DFT results

Compound	Space group	Case	Theory	Remark	Result	experiment
Ba2AlGeP	P2_1/m	-	PET-OMAD-S (machine-learned potential)	without LO-TO splitting	top optical phonon 336 cm-1	-
VMo5	Cmmm	-	PET-OMAD-S (machine-learned potential)	-	energy of formation -0.07 eV/atom	-
Hg5S2SeTe2	R3m	-	PET-OMat-S (machine-learned potential)	-	bulk modulus 39 GPa	-
FeSi2	P4_2/mnm	at the lattice parameters of FeGe2	LDA	doubtful: the gap is so narrow that the bands may be crossed or inverted	computed band gap 0.12 eV	unstrained FeSi2 (Cmce): band gap 0.87 eV (direct, optical absorption)
TiZnIn2	P4/mmm	-	GGA-PBEsol	-	density of states within about 0.2 eV of the Fermi level 0.341 states/eV per atom; Poisson's ratio (Hill average) 0.260; longitudinal speed of sound in a polycrystal 4.645 km/s; transverse speed of sound in a polycrystal 2.645 km/s; elastic Debye temperature 333.2 K	-
chalcopyrite ZnSiAs2	I-42d	1.5 GPa	DD-RSH-CAM	-	computed smallest direct gap 1.666 eV	ZnSiAs2 (I-42d) at ambient pressure: smallest direct gap 2.13 eV (300 K, A transition, electroreflectance)
AgAlS2	P3m1	+0.75% (11-20) biaxial strain	GGA-PBEsol	-	energy relative to the unstrained cell 1.060 meV/atom; mean in-plane stress, positive in tension 1.320 GPa	-
BaMgHg2Al2	P-3m1	-	SevenNet-l3i5 (machine-learned potential)	-	lowest optical phonon at the zone centre (negative if imaginary) 42.25 cm⁻¹	-